Calculated properties

the aqueous cleavage of the Si-N bond of SiF3-N(SiH3)2 (a cluster model of silicon nitride) by water (helped by ethylenediamine) (3 further explicit waters, etchant at 1 mol/L, associative path) was studied in PBE0-D3(BJ)/SMD//B3LYP-D4 (remark: this method missed its lab check; no saddle was found, so a constrained structure stands in for it), where its Gibbs energy of the first transition state relative to the separated reactants (Si-O forms, 25 °C) equals 31.6 kJ/mol.
Within HSE06 on r2SCAN geometries, an O atom (bonded to 1 In, 1 Ga and 1 Zn; 3.95 Å from the defect) at interstitial H (charge +1; as a hydroxyl; nearest metals In at 2.5 Å, Zn at 2.5 Å, In at 2.7 Å, In at 2.7 Å and Zn at 2.7 Å) in amorphous 1:1:2 indium-gallium-zinc oxide (remark: such values missed their lab check; a learned potential made the glass) is found to have a quadrupole coupling C_Q of ¹⁷O of 4.97 MHz.
A Cr dopant on a C site in 3C-SiC (charge +1, 3 unpaired electrons, Cr relaxed off the site, like an interstitial beside a vacancy) was studied in PBEsol, where its distance from Cr to Si (the 7th nearest Si among the neighbors of Cr and of its starting site) equals 3.32 Å and its stretching force constant between Cr and Si (the 7th nearest Si among the neighbors of Cr and of its starting site) equals -2.5 eV/Å².
Within rev-vdW-DF2, the reaction HBr* + O* → OH* + Br* on Mo/N-terminated β-Mo2N(001) (remark: not checked against measurements) is found to have a reaction energy (each species adsorbed separately) of -1.85 eV.
Within PBEsol ΔSCF on r2SCAN+rVV10 geometries, a Cl atom (bonded to Hf; accepting an H bond from O; one of 4 alike) of intact adsorbed HfCl4 on TiN(111), with a full layer of O in the places of the next N, and H on one O in three (coverage 1.08 per nm²) (remark: its lab check passed, but had no case like this; an idealized termination) is found to have a core-level Cl 2p3/2 binding energy (from the Fermi level, calibrated to one measured line) of 198.69 eV.
Within PBE0-D3(BJ), the gas-phase reaction Al(CH2CHCH2)I2 → Al(CH2CHCH)I + HI (remark: the same calculation in ωB97M-V missed its lab check on main-group barriers; the saddle lies below the separated products) is found to have an activation enthalpy at 298 K (one step) of 213.2 kJ/mol and an activation entropy at 298 K and 1 bar (one step) of -4 J/(mol K).
Within r2SCAN+rVV10, ZrO2 (polar orthorhombic Pca2₁) doped with Fe on 18.8% of the cation sublattice and charge-balanced by vacancies on 4.69% of O sites (stress-free, one quasi-random Zr26Fe6O61 cell, single domain, axis 1 the long one and 3 along the polarization as counted from fluorite) (remark: not checked against measurements) is found to have an elastic constant C11 of 261 GPa, an elastic constant C22 of 315 GPa, an elastic constant C33 of 313 GPa, an elastic constant C23 of 88 GPa, an elastic constant C13 of 68 GPa and an elastic constant C12 of 102 GPa.
An In atom (bonded to 6 O; to 5 O without the defect; 2.55 Å from the defect) at interstitial H (charge -1; as a hydroxyl; nearest metals Zn at 2.3 Å, Zn at 2.5 Å, In at 2.6 Å, In at 2.6 Å and Ga at 3.0 Å) in melt-quenched amorphous InGaZnO4 (quench rate 3 K/ps) was studied in r2SCAN (remark: not checked against measurements; a learned potential made the glass; it may ionize in a larger cell; metals trap two of the electrons, and in HSE06 such forms are almost never as stable as charge +1; without the cell's charged background, about 0.2 eV higher per unit of positive charge; with the core hole its sign may differ), where its initial-state In 1s binding-energy shift (relative to its element's mean in the defect-free film) equals 0.34 eV and its initial-state In 1s binding-energy shift (relative to the same atom without the defect) equals 0.30 eV.
Within r2SCAN, the coherent twin boundary on (111) in CdTe [F-43m] (a rotation twin, with 10×10²⁰ free electrons per cm³) is found to have an expansion normal to the fault of 0.007 Å.
orthorhombic In3Au3Sr [No. 59] (r2SCAN structure, axes a < b < c) was studied in r2SCAN + spin-orbit coupling, where its product ρλ of resistivity and mean free path (constant mean free path, along a) equals 14.5 ×10⁻¹⁶ Ω m², its product ρλ of resistivity and mean free path (constant mean free path, along b) equals 20.0 ×10⁻¹⁶ Ω m², its product ρλ of resistivity and mean free path (constant mean free path, along c) equals 27.3 ×10⁻¹⁶ Ω m² and its product ρλ of resistivity and mean free path (constant mean free path, from the conductivity's mean over directions) equals 19.3 ×10⁻¹⁶ Ω m².
Within transition-state theory on ωB97M-V//r2SCAN+rVV10, the reaction AlH3(NMe3) → AlH3* + NMe3 (AlH3(NMe3) = trihydrido(trimethylamine)aluminium) on amorphous Si3N4 with 4.3 NH2 and 4.3 NH per nm² (1.16 nm² cell, gas at 10 Pa) (remark: r2SCAN+rVV10 missed its lab check on sticking probabilities; its edge-sharing tetrahedra may be unusually reactive; one patch of a glass that a learned potential made; the saddle may be that of another motion; the slab has a lower form) is found to have a Arrhenius activation energy of the reaction from the adsorbed state (250 °C) of 0.42 eV, a log10 of the rate constant of the reaction from the adsorbed state in s⁻¹ (250 °C) of 9.8, a log10 of the reverse rate constant in s⁻¹ (250 °C) of 10.2 and a log10 of the reaction probability per collision (250 °C) of 0.0.
an unsupported (-111) nanosheet comprising 6 cationic layers of m-HfO2 (P21/c) (bare, doped with 2 In for Hf and 1 O vacancy per 44 Å² cell, dopants in the middle layers) was studied in r2SCAN+rVV10 (remark: not checked against measurements), where its mean effective coordination number of In equals 5.85, its mean bond length of In equals 2.156 Å, its mean Bader charge of In equals 1.96 e, its shortest distance from In to In equals 4.16 Å, its shortest distance from In to O vacancy equals 2.15 Å and its mean change in the bond vectors far from the dopants equals 0.03 Å.
GaAs:C (F-43m, N_C = 8.1×10²⁰ cm⁻³, 3.7% of Ga sites) (periodic array of neutral dopants, at the undoped r2SCAN lattice, no spin-orbit coupling) was studied in HSE06 on r2SCAN geometries (remark: not checked against measurements; its carriers are neither clearly free nor bound), where its computed mean energy of the impurity band in the gap (above the valence band edge) equals 1.05 eV, its computed bottom of the impurity band in the gap (above the valence band edge) equals 0.15 eV, its computed top of the impurity band in the gap (above the valence band edge) equals 1.53 eV, its filling of the impurity band in the gap equals 50 %, its share on C of the impurity band in the gap equals 18 % and its share on C's neighbors of the impurity band in the gap equals 32 %.
Within r2SCAN, Mo on Zr's site in amorphous Ni50Zr50 (mean over sites) (remark: not checked against measurements; a learned potential made the glass; only 2 sites gave a value) is found to have a substitution energy (against bulk Mo and bulk Zr) of 0.85 eV.
Within HISS, N on O's site in amorphous In-Ga-Zn oxide (In:Ga:Zn = 4:2:3) (remark: a learned potential made the glass; not checked against measurements, and a related check on crystals missed) is found to have a standard deviation over sites of the reaction energy of filling the O vacancy (from ½N2, charge 0 when empty and -1 when filled, Fermi level at the conduction band minimum) of 0.76 eV.
Within HSE06, Cl on O's site in Si2ON2 [Cmc21] (remark: the carriers may be the host's own; a further charge may be stable; this method missed its lab check) is found to have a highest stable charge of 1 e.
Within harmonic transition-state theory on RPBE//rev-vdW-DF2, the reaction HCHO* → HCO* + H* on Si-terminated CoSi2(111) is found to have a log10 of the forward rate constant in s⁻¹ (200 °C) of 7.7, a log10 of the forward rate constant in s⁻¹ (300 °C) of 8.7, a log10 of the forward rate constant in s⁻¹ (400 °C) of 9.4, a log10 of the backward rate constant in s⁻¹ (300 °C, per site at unit coverages) of 6.4 and a log10 of the reaction probability per collision from the gas (300 °C) of -4.9.
The etch step (*Si)3Si• + SF6(g) → (*Si)3SiF + SF5(g) (the dangling bond taking F from SF6) on Si(111), with one H on each top Si atom (1.15 nm² cell) was studied in r2SCAN+rVV10 (remark: this method missed its lab check on barriers; semilocal DFT tends to lower or remove radicals' barriers), where its activation barrier (from the adsorbed state) equals 0.32 eV, its transition-state energy (relative to the separated reactants) equals 0.14 eV, its reverse barrier (from the adsorbed products) equals 1.92 eV and its overall barrier (largest rise from any state to a later one, desorption included) equals 0.32 eV.
Within r2SCAN, an O atom (bonded to 1 In and 2 Zn; 3.82 Å from the defect) at interstitial H (charge +1; as a hydroxyl; nearest metals Zn at 2.4 Å, Zn at 2.6 Å, Zn at 2.6 Å, Zn at 2.6 Å and Zn at 2.7 Å) in a-InZnO (In:Zn = 1:2) (remark: such values missed their lab check; a learned potential made the glass; the structure isn't a minimum in HSE06) is found to have a quadrupole coupling C_Q of ¹⁷O of 2.97 MHz and a field-gradient asymmetry η of 0.44.
Tricarbonyl(trimethylenemethane)ruthenium adsorbed on a full inhibitor layer of aniline (bound by aniline → C6H6N* + H*; 4.5 per nm²), less one molecule per cell, on bare C54-TiSi2(001) slab (1.57 nm² cell, gas at 10 Pa) was studied in transition-state theory on r2SCAN+rVV10 (remark: not checked against measurements; the slab has a lower form; with estimated vibrations), where its log10 of the equilibrium fractional coverage by the intact molecule, ignoring reactions (250 °C) equals -8.3.
interstitial H near the interface of HfO2/SiO2 on Si(110) (0.1 Å into the amorphous SiO2 from interface 3, the second interface of SiO2 with HfO2, bonded to 1 O at charge +1, bonded to 2 Hf at charge -1) was studied in HSE06 (remark: one site in one model), where its net spin moment (charge state -1) equals 0.00 μB, its length of the H atom's shortest bond, to Hf (charge state -1) equals 2.03 Å and its intrinsic atomic orbital (IAO) charge of the H atom (charge state -1) equals -0.35 e.
the gas-phase ion-pair formation e⁻ + SnEt3 → SnEt2⁻ + C2H5⁺ + e⁻ was studied in r2SCAN-D4//ωB97X-D3(BJ) (remark: not checked against measurements), where its thermochemical threshold energy at 0 K equals 8.76 eV.
Within HSE06 + Boltzmann transport with a constant mean free path, BaRu3Sn6 [Cmcm] (r2SCAN structure, axes c < a < b) (remark: the same calculation in r2SCAN missed its lab check; so anisotropic that a polycrystal's value can lie far from the mean) is found to have an ordinary weak-field Hall coefficient at 295 K (negative if electron-like) (field along a) of 4.35 ×10⁻¹⁰ m³/C, an ordinary weak-field Hall coefficient at 295 K (negative if electron-like) (field along b) of 6.70 ×10⁻¹⁰ m³/C, an ordinary weak-field Hall coefficient at 295 K (negative if electron-like) (field along c) of 19.9 ×10⁻¹⁰ m³/C and an ordinary weak-field Hall coefficient at 295 K (negative if electron-like) (averaged over directions) of 10.3 ×10⁻¹⁰ m³/C.
An inhibitor layer of (diethylamino)trimethylsilane (bound by SiMe3(NEt2) + H* → SiC3H9* + C4H11N) on amorphous SiO2 with 4.1 OH/nm² (1.45 nm² cell) was studied in HSE06-D3(BJ)//r2SCAN+rVV10 (remark: r2SCAN+rVV10 missed its lab check on layers' densities and losses; one patch of a glass that a learned potential made; the slab has a lower form), where its saturation coverage (until sites run out or further molecules gain over 0.5 eV less than the first) equals 2.8 molecules per nm².